Calculated properties

| Formula | Case | Functional | Net Bader charge on the adsorbate [e] | Work function change on adsorption [eV] | Highest harmonic wavenumber of the adsorbate [cm-1] |
|---|---|---|---|---|---|
| CoH(PF3)4 adsorbed on Si-terminated CoSi2(111) precovered with 4.7 I per nm² | 1.49 nm² cell | rev-vdW-DF2 | -0.10 | 0.08 | 1952 |